DFT results

Crystal; Symmetry; Method; Remark; Result
tetragonal ordered Ba0.75Ca0.25F2; I4/mmm, no. 139; r2SCAN; -; "highest phonon frequency ω_max 371 1/cm; highest LO phonon frequency at Γ 371 1/cm; average phonon frequency ⟨ω⟩ 195 1/cm; θD (from mean phonon frequency) 373 K; widest phononic band gap 16 1/cm; vibrational zero-point energy 36.2 meV atom⁻¹"
cubic Cu2ZnZr; Fm-3m, no. 225; r2SCAN; -; "highest phonon frequency ω_max 231 1/cm; average phonon frequency ⟨ω⟩ 148 1/cm; θD (from mean phonon frequency) 284 K; widest phononic band gap 11 1/cm; vibrational zero-point energy 27.5 meV atom⁻¹; specific heat cv at 298 K 0.335 J/g·K"
orthorhombic CeCsCuS3; Cmcm, no. 63; r2SCAN+rVV10; -; "highest phonon frequency ω_max 333 1/cm; highest LO phonon frequency at Γ 333 1/cm; average phonon frequency ⟨ω⟩ 166 1/cm; θD (from mean phonon frequency) 319 K; widest phononic band gap 40 1/cm; vibrational zero-point energy 31.0 meV atom⁻¹"
SrTeO3·H2O; P21/c; r2SCAN+rVV10; -; "highest phonon frequency ω_max 3301 1/cm; highest LO phonon frequency at Γ 3301 1/cm; average phonon frequency ⟨ω⟩ 654 1/cm; θD (from mean phonon frequency) 1255 K; widest phononic band gap 1407 1/cm; vibrational zero-point energy 121.7 meV atom⁻¹"
MoNi3; Pmmn; r2SCAN; -; "highest phonon frequency ω_max 289 1/cm; average phonon frequency ⟨ω⟩ 203 1/cm; θD (from mean phonon frequency) 390 K; widest phononic band gap 0 1/cm; vibrational zero-point energy 37.8 meV atom⁻¹; specific heat cv at 298 K 0.337 J/g·K"
Heusler Co2GaNb; -; r2SCAN; -; "highest phonon frequency ω_max 273 1/cm; average phonon frequency ⟨ω⟩ 194 1/cm; θD (from mean phonon frequency) 371 K; widest phononic band gap 0 1/cm; vibrational zero-point energy 36.0 meV atom⁻¹; specific heat cv at 298 K 0.330 J/g·K"
orthorhombic BaBiClO2; Cmcm, no. 63; r2SCAN; -; "highest phonon frequency ω_max 583 1/cm; highest LO phonon frequency at Γ 583 1/cm; average phonon frequency ⟨ω⟩ 217 1/cm; θD (from mean phonon frequency) 417 K; widest phononic band gap 0 1/cm; vibrational zero-point energy 40.4 meV atom⁻¹"
monoclinic Cu4NaO12Te2Tl3; C2/m, no. 12; r2SCAN; -; "highest phonon frequency ω_max 705 1/cm; highest LO phonon frequency at Γ 705 1/cm; average phonon frequency ⟨ω⟩ 305 1/cm; θD (from mean phonon frequency) 585 K; widest phononic band gap 60 1/cm; vibrational zero-point energy 56.7 meV atom⁻¹"
tetragonal K4O10P2U; P42/nmc, no. 137; r2SCAN; -; "highest phonon frequency ω_max 1141 1/cm; highest LO phonon frequency at Γ 1140 1/cm; average phonon frequency ⟨ω⟩ 373 1/cm; θD (from mean phonon frequency) 716 K; widest phononic band gap 137 1/cm; vibrational zero-point energy 69.5 meV atom⁻¹"
ZnNiFeF6; P42nm; r2SCAN+U; -; "highest phonon frequency ω_max 529 1/cm; highest LO phonon frequency at Γ 527 1/cm; average phonon frequency ⟨ω⟩ 269 1/cm; θD (from mean phonon frequency) 515 K; widest phononic band gap 0 1/cm; vibrational zero-point energy 50.0 meV atom⁻¹"
orthorhombic ordered Ba1.5Sr0.5Sn; Ibam, no. 72; r2SCAN; may be too low, without LO-TO splitting; highest phonon frequency ω_max 141 1/cm
orthorhombic I5KTl4; Immm, no. 71; r2SCAN+rVV10; -; "highest phonon frequency ω_max 129 1/cm; highest LO phonon frequency at Γ 129 1/cm; average phonon frequency ⟨ω⟩ 55 1/cm; θD (from mean phonon frequency) 106 K; widest phononic band gap 22 1/cm; vibrational zero-point energy 10.2 meV atom⁻¹"